CrPd3Pt in Cm; r2SCAN; V/N 14.9 Å^3/atom
In<sub>2</sub>Y<sub>3</sub>La in No. 26; MACE-MPA-0 (machine-learned potential); V/N 29.7 Å^3/atom
CdCu<sub>2</sub>GeTe<sub>4</sub> in No. 42; r2SCAN; V/N 28.5 Å^3/atom
ZnBeS<sub>2</sub> in No. 31; r2SCAN; V/N 16.9 Å^3/atom